When the P(CH3)3 adsorbate on Cu(111) is calculated with RPBE//rev-vdW-DF2 (remark: the same calculation in rev-vdW-DF2 missed its lab check on binding energies), the ΔG_ads (harmonic approximation, 200 °C, 10 Pa) is 0.77 eV, the ΔG_ads (harmonic approximation, 300 °C, 10 Pa) is 1.01 eV and the ΔG_ads (harmonic approximation, 400 °C, 10 Pa) is 1.26 eV.
When a full inhibitor layer of iodoethane (bound by EtI → C2H4* + I* + ½ H2) on clean ruthenium (0001) surface (1.57 nm² slab cell, inhibitor loading 2.5 molecules/nm²) is calculated with r²SCAN+rVV10 (remark: the first product reacted further), the maximum pinhole diameter after loss of the most weakly bound molecule is 5.2 Å, the covered area fraction (van der Waals spheres) is 0.78, the diameter of the largest pinhole in the layer is 2.9 Å and the average height of each molecule's highest atom above the surface is 2.7 Å.
We ran HSE06 on r²SCAN geometries on an O atom (bonded to 2 In, 1 Ga and 1 Zn at 1.88 to 2.17 Å) in a-InGaZnO (In:Ga:Zn = 2:1:1) (no defects, quench #1) (remark: such values missed their lab check; a learned potential made the glass) and found that its ¹⁷O NMR quadrupolar coupling parameter C_Q is -3.70 MHz.
We ran B2GP-PLYP-D3(BJ)//ωB97X-D3(BJ) on the gas-phase dissociative electron attachment e⁻ + SnMeI → SnI⁻ + CH3 (remark: not checked against measurements) and found that its thermochemical threshold at 0 K is 0.81 eV.